Hf2ZrTiSe8 (space group I-42m); SevenNet-0 (machine-learned potential); lowest optical phonon frequency at Γ (imaginary shown as negative): 31.99 cm⁻¹